Calculated properties

Compound  System  Theory  Remark  Result
bare m-HfO₂(1̄11) surface  W atom (in F4W; bonded to 4 F, and to 2 O of the surface) of the adsorbed product of the step WF5* → WF4* + F* (earlier: WF6 dissociates at its bond to F), coverage 0.76 per nm²  HSE06 ΔSCF on r2SCAN+rVV10 geometries  not checked against measurements; the product may have lower forms; less sure, as electrons probably drifted into a level that the hole pulls down; less sure for a transition metal in a compound  ΔBE(W 4f7/2) vs. gas-phase WF₆ (reference W bonded to 6 F) -4.30 eV
uncovered (110) face of tungsten  surface W atom (bonded to 10 W, and to 2 C of the adsorbate; 0.1 Å above the adsorbate-free surface's top heavy atom) beside intact adsorbed Ru(EtCp)2, coverage 0.88 per nm²  RPBE ΔSCF on r2SCAN+rVV10 geometries  its lab check passed, but had no case like this; partly dissociated, with a bond stretched by over 18%  W 4f7/2 core-level shift with respect to the substrate line -0.20 eV
Si₀.₅Ge₀.₅(100) passivated with OH on the Si end and H on the Ge end of every dimer, switching sides from one dimer to the next in the row  W atom (in F5W; bonded to 5 F, and to O of the surface) of the adsorbed product of the step O-H* + WF6 → O-WF5* + HF, coverage 0.82 per nm²  r2SCAN ΔSCF on r2SCAN+rVV10 geometries  not checked against measurements; one random arrangement of the alloy; the product may have lower forms; less sure, as electrons probably drifted into a level that the hole pulls down; less sure for a transition metal in a compound  ΔBE(W 4f7/2) vs. gas-phase WF₆ (reference W bonded to 6 F) -5.66 eV; W 4f7/2 core-level shift minus its initial-state part, relative to W bonded to 6 F in gas-phase WF₆ -3.97 eV